Simulation summary

Q: What does LAK on r2SCAN geometries give for an O atom (bonded to 3 In and 1 Zn; 3.33 Å from the defect) at interstitial H (charge -1; as a hydroxyl; nearest metals Zn at 2.5 Å, Ga at 2.7 Å, Zn at 2.7 Å, In at 2.8 Å and Zn at 2.8 Å) in amorphous InGaZnO4 (remark: such values missed their lab check; a learned potential made the glass; metals trap two of the electrons, and in HSE06 such forms are almost never as stable as charge +1; includes a lasting rearrangement of the glass)?
A: The ¹⁷O quadrupolar coupling constant C_Q is 2.45 MHz.

Q: What does LAK on r2SCAN geometries give for an O atom (bonded to 3 In and 1 Zn; 3.03 Å from the defect) at an O vacancy holding one H (charge +1; as H on metal; the missing O was bonded to 3 In and 1 Zn; nearest metals In at 1.9 Å, Zn at 2.0 Å, In at 2.5 Å, In at 3.1 Å and Zn at 3.5 Å) in amorphous In-Ga-Zn oxide (In:Ga:Zn = 4:2:3) (remark: such values missed their lab check; a learned potential made the glass)?
A: The ¹⁷O quadrupolar coupling constant C_Q is -3.35 MHz.

Q: What does HSE06 on r2SCAN geometries give for an O atom (bonded to 1 In and 3 Zn at 1.92 to 2.13 Å) (the higher in coupling of 2 such) in amorphous In-Zn oxide (In:Zn = 1:5) (defect-free, quenched sample 2) (remark: such values missed their lab check; a learned potential made the glass)?
A: The ¹⁷O quadrupolar coupling constant C_Q is 2.86 MHz.

Q: What does HSE06 on r2SCAN geometries give for an O atom (bonded to 3 Ga at 1.86 to 1.93 Å) in amorphous In-Ga-Zn oxide (In:Ga:Zn = 1:3:2) (defect-free, quenched sample 5) (remark: such values missed their lab check; a learned potential made the glass)?
A: The ¹⁷O quadrupolar coupling constant C_Q is 5.94 MHz.